DFT results

r2SCAN+rVV10 run on bare bixbyite Y2O3(111), reaction Y* + CH3COOH(g) → Y(CH3COO)* + H* (on O) at a top Y atom (originally bonded to 5 O), 1.94 nm² cell (remark: not checked against measurements; a state may be metastable) finished: reaction energy of the ligand uptake step = -2.82 eV